DFT (r2SCAN) run on GdCu4Ag (F-43m, no. 216) finished: absorption of a small sphere in water (400 to 700 nm) = 20 μm²/μm³, absorption of a small sphere in water (700 to 1350 nm) = 7.2 μm²/μm³
DFT (r2SCAN) run on Gd3FeGaS7 (P6_3, no. 173) finished: density = 5.43 g/cm³
hybrid DFT (HSE06) run on Li2Cr(AsO4)(CO3) (P21/m) finished: theoretical least direct gap = 4.91 eV
DFT (r2SCAN) run on SrZrPt (P4/nmm, no. 129) finished: mean Bader charge (Sr) = 1.28 e, mean Bader charge (Zr) = 1.41 e, mean Bader charge (Pt) = -2.69 e